Simulation summary

Q: What does SevenNet-l3i5 (machine-learned potential) give for CrRu3 in Pm-3m?
A: The E_f is 0.08 eV/atom.